{"compound": "Y4PdAl12", "space_group": "Im-3m", "method": "DFT-r2SCAN", "Y 4d PDOS at EF (states/eV/Y atom)": 0.39, "Pd 4d PDOS at EF (states/eV/Pd atom)": 0.078, "Al 3p PDOS at EF (states/eV/Al atom)": 0.15}
{"compound": "Nb2V5Mo4", "space_group": "#2", "method": "DFT-r2SCAN", "Nb 4d PDOS at EF (states/eV/Nb atom)": 0.71, "V 3d PDOS at EF (states/eV/V atom)": 1.18, "Mo 4d PDOS at EF (states/eV/Mo atom)": 0.49}
{"compound": "HoNi10Si2", "space_group": "P4/nmm", "method": "DFT-r2SCAN", "Ho 5d PDOS at EF (states/eV/Ho atom)": 0.19, "Ni 3d PDOS at EF (states/eV/Ni atom)": 0.82, "Si 3p PDOS at EF (states/eV/Si atom)": 0.23}
{"compound": "Bi2CuIrO8", "space_group": "#65", "method": "r²SCAN+U", "Bi 6s PDOS at EF (states/eV/Bi atom)": 0.11, "Bi 6p PDOS at EF (states/eV/Bi atom)": 0.017, "Cu 3d PDOS at EF (states/eV/Cu atom)": 0.15, "Ir 5d PDOS at EF (states/eV/Ir atom)": 0.52, "O 2p PDOS at EF (states/eV/O atom)": 0.13}